## BaAlSiH (space group P3m1), ε<sub>biax</sub> = -0.8% in the (0001) plane
DFT (PBEsol) results
volume: 20.1 Å^3/atom

## Ba<sub>2</sub>InSbSe<sub>5</sub> (space group Cmc2<sub>1</sub>), uniaxial ε_[001] = +2.25%, ε<sub>⊥</sub> = 0
DFT (PBEsol) results
mean nearest-neighbour distance: 2.782 Å
distance from indium to the closest atom in its first coordination shell: 2.562 Å
maximum first-shell In–neighbour separation r<sub>max</sub>: 2.669 Å

## intermetallic RuIr<sub>2</sub>Co<sub>3</sub> (space group P3m1)
DFT (PBE) results
density: 14.27 g/cm³
mean nearest-neighbour distance: 2.535 Å
unit-cell parameter a: 2.674 Å
c: 12.45 Å
mean Ir-site bond distance (CN = 12): 2.688 Å

## CuH<sub>4</sub>CoO<sub>4</sub> (space group P-1)
hybrid DFT (HSE06) results
largest single-site spin moment (m<sub>max</sub>): 2.740 Bohr magnetons

## zinc-blende Si<sub>0.5</sub>Ge<sub>0.5</sub>, +1.6% (001) biaxial strain, out-of-plane dimension fixed
optB88-vdW results
E<sub>strained</sub> − E<sub>unstrained</sub>: 5.797 meV per atom
average in-plane stress (tensile positive): 2.522 GPa

## intermetallic AuCuSn<sub>2</sub> (space group Imm2), ε<sub>biax</sub> = -3% in the (100) plane
PET-MAD-S 1.6 (machine-learned potential) results
volume: 20.3 Å^3/atom

## Fe<sub>2</sub>Co<sub>2</sub>PdPtMnNi (space group R3m), at 6 GPa
DFT (PBE) results
magnetic moment: 1.72 Bohr magnetons per atom

## HfZrN2 (space group P-6m2), +1.6% uniaxial strain along [1-100]
DFT (r2SCAN) results
electronic DOS in a window of about ±0.2 eV centered on the Fermi energy: 0.243 states/eV per atom